Calculated properties

Compound; Space group; Case; Method; Remark; Result; measured
B4C; Cm; tantalum in an interstitial position; G0W0 from r2SCAN + r2SCAN relaxation energies; "a lower state may be missing; spin-orbit coupling matters here, and is left out; less sure for a partly filled d or f shell; an unsure finite-size correction; the host's gap may be too narrow; not converged with the cell's size; not checked against measurements"; E(3+/1+) - E_VBM 0.93 eV; -
Si2ON2; Cmc21; interstitial Co; DD-RSH-CAM; "a lower state may be missing; less sure for a partly filled d or f shell; the host's gap may be too wide; this method missed its lab check"; "E(2+/1+) - E_VBM 3.81 eV; E_CBM - E(2+/1+) 4.30 eV; E(1+/1-) - E_VBM 6.07 eV; E_CBM - E(1+/1-) 2.03 eV"; -
Ge_ad on free-standing puckered single-layer GeSe; -; -; HSE06 hybrid DFT; "the same atoms are lower as another defect; such values missed their lab check"; "E(1+/0) - E_VBM 0.48 eV; E_CBM - E(1+/0) 1.42 eV; ε(+1/0) vs. vacuum -4.63 eV; E(0/1-) - E_VBM 1.67 eV; E_CBM - E(0/1-) 0.24 eV; ε(0/-1) vs. vacuum -3.45 eV"; -
ZnInGaO4; R3m; gold-on-zinc substitution; r2SCAN with HSE06 band edges; "spin-orbit coupling matters here, and is left out; less sure for a partly filled d or f shell; the host's gap may be too narrow; this method missed its lab check"; "E(2+/1+) - E_VBM 0.68 eV; E_CBM - E(2+/1+) 2.34 eV; E(1+/0) - E_VBM 2.04 eV; E_CBM - E(1+/0) 0.98 eV; E(0/1-) - E_VBM 2.43 eV; E_CBM - E(0/1-) 0.60 eV"; -
3C-SiC; -; gold in an interstitial position; r2SCAN with HSE06 band edges + a hydrogenic model with r2SCAN's band mass; "a lower state may be missing; spin-orbit coupling matters here, and is left out; less sure for a partly filled d or f shell"; "E(1+/0) - E_VBM 2.19 eV; E_CBM - E(1+/0) 0.04 eV"; -
C adsorbed on free-standing monolayer 1T-SnS2; -; -; HSE06 hybrid DFT; "depends on the cell's size; the same atoms are lower as another defect; such values missed their lab check"; "E(1-/2-) - E_VBM 3.18 eV; E_CBM - E(1-/2-) -0.65 eV; ε(-1/-2) vs. vacuum -4.27 eV"; -
beta-Si3N4; -; titanium in an interstitial position; DD-RSH-CAM; "a lower state may be missing; less sure for a partly filled d or f shell; this method missed its lab check"; "E(2+/1+) - E_VBM 3.71 eV; E_CBM - E(2+/1+) 3.17 eV; E(1+/0) - E_VBM 6.02 eV; E_CBM - E(1+/0) 0.86 eV"; -
Hf_W–V_Se complex in free-standing monolayer 2H-WSe2; -; -; r2SCAN+rVV10+SOC; such values missed their lab check; "E(0/1-) - E_VBM 0.38 eV; E_CBM - E(0/1-) 1.03 eV; ε(0/-1) vs. vacuum -4.71 eV; E(1-/2-) - E_VBM 1.24 eV; E_CBM - E(1-/2-) 0.17 eV; ε(-1/-2) vs. vacuum -3.85 eV"; -
corundum-type Ga2O3; -; silicon-on-gallium substitution; r2SCAN with HSE06 band edges + a hydrogenic model with r2SCAN's band mass; "the host's gap may be too narrow; this method missed its lab check"; "E(1+/0) - E_VBM 4.62 eV; E_CBM - E(1+/0) 0.02 eV"; Ga2O3 (β, C2/m): defect level below the conduction band 31 meV (single crystal, for Si, donor, donor density 1.4e17 cm-3, EFG bulk, temperature-dependent Hall effect), defect level below the conduction band 30 meV (for Si, donor, Ga site, temperature-dependent Hall effect)
ordered Hf0.5Zr0.5O2; Cmmm; gadolinium-on-zirconium substitution; DD-RSH-CAM; "a lower state may be missing; the carriers may be the host's own; a charge may not be stable; this method missed its lab check; 4f levels left out"; "E(1+/0) - E_VBM 0.84 eV; E_CBM - E(1+/0) 5.61 eV"; -
diamond-cubic Ge; Fd-3m; Se on Ge's site, net spin 1 μB at charge +1 and 0 μB at charge 0; HISS; this method missed its lab check; "E(1+/0) - E_VBM 0.82 eV; E_CBM - E(1+/0) 0.24 eV"; Ge (Fd-3m): defect level below the conduction band 0.28 eV (for Se, 300 K, donor), defect level below the conduction band 0.3 eV (for Se, donor)
ferroelectric LiNbO3; R3c; tantalum in an interstitial position; r2SCAN with HSE06 band edges + a polaron self-interaction correction; "a lower state may be missing; spin-orbit coupling matters here, and is left out; less sure for a partly filled d or f shell; an unsure finite-size correction; a charge may not be stable; the host's gap is unsure; the guest may have taken a host atom's site"; "E(5+/4+) - E_VBM 4.01 eV; E_CBM - E(5+/4+) 1.02 eV"; -